Simulation summary

## ZB InP, Se replacing In (Se_In), site fraction 1/16
MS-B86bl results
remark: doubtful: it includes the strain energy of another functional's geometry
substitution energy E_sub: 3.50 eV

## monoclinic KSnF₃ (space group P2₁/m), Sr replacing K (Sr_K), site fraction 1/6
PBEsol results
substitution energy E_sub: -1.24 eV